DFT results

When Ga11CuSe30 (space group P1) is calculated with r²SCAN+rVV10, the density is 5.04 g/cm³, the energy above competing phases is 48 meV/atom and the cohesive energy is 3.24 eV/atom.
We ran DFT (r2SCAN) on AlNbTi2 (space group Cmcm) and found that its density is 5.34 g/cm³, its energy above competing phases is -11 meV/atom, its cohesive energy is 5.15 eV/atom and its states at Fermi level is 0.70 per eV per atom.